{"compound": "the gas-phase oxidative addition CoCl2 + SiH4 → CoH(SiH3)Cl2", "method": "ωB97M-V//ωB97X-D3(BJ)", "Eckart tunneling factor at the highest transition state (100 °C, sextet path)": 3.9, "Eckart tunneling factor at the highest transition state (200 °C, sextet path)": 2.2, "Eckart tunneling factor at the highest transition state (300 °C, sextet path)": 1.7, "Eckart tunneling factor at the highest transition state (400 °C, sextet path)": 1.4}
{"compound": "homogeneous gas-phase protolytic reaction between TiF4 and HCOOH producing Ti(HCOO)F3 and HF", "method": "ωB97M-V//ωB97X-D3(BJ)", "Eckart tunneling correction factor for the highest transition state at 100 °C": 1, "Eckart tunneling correction factor for the highest transition state at 200 °C": 1, "Eckart tunneling correction factor for the highest transition state at 300 °C": 1, "Eckart tunneling correction factor for the highest transition state at 400 °C": 1}
{"compound": "the gas-phase reaction Hf(CH3O)3Cp + Si(OH)2(OSiH3)2 → Hf(OSi(OH)(OSiH3)2)(CH3O)2Cp + CH3OH", "system": "second reactant: a molecular model of a geminal silanol; surface modeled: silica", "method": "ωB97M-V//ωB97X-D3(BJ)", "Eckart tunneling correction factor for the highest transition state at 100 °C": 1, "Eckart tunneling correction factor for the highest transition state at 200 °C": 1, "Eckart tunneling correction factor for the highest transition state at 300 °C": 1, "Eckart tunneling correction factor for the highest transition state at 400 °C": 1}
{"compound": "gas-phase reaction Si(CH3)3(OCH3) + cyclo[NHSiH2NHSiH2] → Si(CH3)3(NHSiH2NHSiH2OCH3)", "system": "second reactant: a molecular model of a silazane ring of two Si; surface modeled: silicon nitride", "method": "ωB97M-V//ωB97X-D3(BJ)", "Eckart tunneling correction factor for the highest transition state at 100 °C": 1, "Eckart tunneling correction factor for the highest transition state at 200 °C": 1, "Eckart tunneling correction factor for the highest transition state at 300 °C": 1, "Eckart tunneling correction factor for the highest transition state at 400 °C": 1}
{"compound": "gas-phase ligand exchange Mo(CH2CHCH2)Cp(CO)2 + AlH3 → MoHCp(CO)2 + AlH2(CH2CHCH2)", "method": "ωB97M-V//ωB97X-D3(BJ)", "Eckart tunneling correction factor for the highest transition state at 100 °C": 1, "Eckart tunneling correction factor for the highest transition state at 200 °C": 1, "Eckart tunneling correction factor for the highest transition state at 300 °C": 1, "Eckart tunneling correction factor for the highest transition state at 400 °C": 1}
{"compound": "gas-phase oxidative addition Mo(CH2CHCH2)Cp(CO) + H2 → MoH2(CH2CHCH2)Cp(CO)", "method": "ωB97M-V//ωB97X-D3(BJ)", "Eckart tunneling correction factor for the highest transition state at 100 °C": 1, "Eckart tunneling correction factor for the highest transition state at 200 °C": 1, "Eckart tunneling correction factor for the highest transition state at 300 °C": 1, "Eckart tunneling correction factor for the highest transition state at 400 °C": 1}
{"compound": "the gas-phase ligand exchange TiBr4 + SiH2Cl2 → TiHBr3 + SiHBrCl2", "method": "ωB97M-V//ωB97X-D3(BJ)", "Eckart tunneling correction factor for the highest transition state at 100 °C": 1, "Eckart tunneling correction factor for the highest transition state at 200 °C": 1, "Eckart tunneling correction factor for the highest transition state at 300 °C": 1, "Eckart tunneling correction factor for the highest transition state at 400 °C": 1}
{"compound": "gas-phase reaction Ru(chd)(CO)2 + Si(OH)(NH2)3 → RuH(OSi(NH2)3)(chd)(CO)2", "system": "second reactant: a molecular model of a silanol on nitride; surface modeled: silicon nitride; chd: 1,3-cyclohexadiene", "method": "ωB97M-V//ωB97X-D3(BJ)", "Eckart tunneling correction factor for the highest transition state at 100 °C": 2.5, "Eckart tunneling correction factor for the highest transition state at 200 °C": 1.7, "Eckart tunneling correction factor for the highest transition state at 300 °C": 1.4, "Eckart tunneling correction factor for the highest transition state at 400 °C": 1.3}
{"compound": "addition reaction WOF4 + NH3 → W(NH2)(OH)F4 in the gas phase", "method": "ωB97M-V//ωB97X-D3(BJ) (ωB97X-V for some structures)", "Eckart tunneling correction factor for the highest transition state at 100 °C": 1.9, "Eckart tunneling correction factor for the highest transition state at 200 °C": 1.5, "Eckart tunneling correction factor for the highest transition state at 300 °C": 1.3, "Eckart tunneling correction factor for the highest transition state at 400 °C": 1.2}
{"compound": "the gas-phase oxidative addition Pt(acac)2 + HCl → PtH(acac)2Cl", "system": "acac: acetylacetonate", "method": "ωB97M-V//ωB97X-D3(BJ)", "Eckart tunneling correction factor for the highest transition state at 100 °C": 1, "Eckart tunneling correction factor for the highest transition state at 200 °C": 1, "Eckart tunneling correction factor for the highest transition state at 300 °C": 1, "Eckart tunneling correction factor for the highest transition state at 400 °C": 1}
{"compound": "gas-phase abstraction from SiH2(CH3)2 by OH to form SiH(CH3)2 and H2O", "method": "ωB97M-V//ωB97X-D3(BJ)", "Eckart tunneling correction factor for the highest transition state at 100 °C": 1, "Eckart tunneling correction factor for the highest transition state at 200 °C": 1, "Eckart tunneling correction factor for the highest transition state at 300 °C": 1, "Eckart tunneling correction factor for the highest transition state at 400 °C": 1}
{"compound": "gas-phase reaction Hf(CH3)2Cp2 + HOSiH2OSiH2OH → Hf(OSiH2OSiH2OH)(CH3)Cp2 + CH4", "system": "path: proton relay through the neighboring OH; second reactant: a molecular model of a pair of neighbouring silanols; surface modeled: silica", "method": "ωB97M-V//ωB97X-D3(BJ)", "Eckart tunneling correction factor for the highest transition state at 100 °C": 1.2, "Eckart tunneling correction factor for the highest transition state at 200 °C": 1.1, "Eckart tunneling correction factor for the highest transition state at 300 °C": 1.1, "Eckart tunneling correction factor for the highest transition state at 400 °C": 1}